magnesium niobate (110)/SrSi₆N₈(010) interface
functional: r2SCAN+rVV10
work of separation: 1.51 J/m²
shortest distance across: 1.66 Å
interface dipole: -0.32 eV

BST50(110) [perovskite (100)]/t-HfO₂(001) interface
functional: r2SCAN+rVV10
work of separation: 1.63 J/m²
shortest distance across: 1.92 Å
interface dipole: -0.89 eV

selenium(101̄0)/strontium metasilicate (111̄) interface
functional: r2SCAN+rVV10
work of separation: 0.26 J/m²
shortest distance across: 2.47 Å
interface dipole: -0.04 eV

lanthanum gallate (001)/gallium antimonide (110) interface
functional: r2SCAN+rVV10
work of separation: 0.77 J/m²
shortest distance across: 1.93 Å
interface dipole: -0.40 eV

interface between barium(110) and B-terminated aluminium diboride-structured hafnium diboride (0001)
functional: r2SCAN+rVV10
work of separation: 3.19 J/m²
work of adhesion (at most twice the metal's surface energy): 0.80 J/m²
contact angle: 0 degrees
spacing: 2.34 Å

cesium oxide (0001)/bismuth trifluoride (101) interface
functional: r2SCAN+rVV10
work of separation: 0.32 J/m²
shortest distance across: 3.02 Å
interface dipole: -1.74 eV

silicon carbide (110) (F4̄3m)/lanthanum yttrium oxide (001) interface
functional: r2SCAN+rVV10
work of separation: 2.36 J/m²
shortest distance across: 1.66 Å
interface dipole: 2.29 eV

interface between rhenium(0001) and indium oxide (110) (bixbyite type)
functional: r2SCAN+rVV10
remark: this method failed a lab check: a work of adhesion's change between two substrates
work of separation: 2.25 J/m²
work of adhesion (at most twice the metal's surface energy): 2.25 J/m²
contact angle: 107 degrees

Sr₂PdO₃(001)/indium monoselenide (0001) (P6̄m2) interface
functional: r2SCAN+rVV10
work of separation: 0.37 J/m²
shortest distance across: 3.29 Å
interface dipole: -1.25 eV

R-3m Ba2NF(0001) on I41/amd ZrSiO4(100)
functional: r2SCAN+rVV10
work of separation: 1.14 J/m²
shortest distance across: 2.03 Å
interface dipole: -0.95 eV

Pca21 ZrO2(100) on I4/mmm CaO2(001)
functional: r2SCAN+rVV10
work of separation: 0.80 J/m²
shortest distance across: 2.15 Å
interface dipole: 1.30 eV

V₃Sn(100)/cesium lead chloride (100) interface
functional: r2SCAN+rVV10
remark: this method failed a lab check: work of separation
work of separation: 1.47 J/m²